When gaseous Ru(vtms)(CO)4 (name: tetracarbonyl(vinyltrimethylsilane)ruthenium) is calculated with ωB97X-D3(BJ), the distance from the Ru centre to the nearest ligand C atom is 1.935 Å, the longest center-to-ligand Ru–C distance is 2.213 Å, the min ∠C-Ru-C is 90 deg, the θ_max(C–Ru–C) is 176 deg, the smallest C-Ru-vtms angle is 86 degrees and the largest C-Ru-vtms angle is 126 degrees.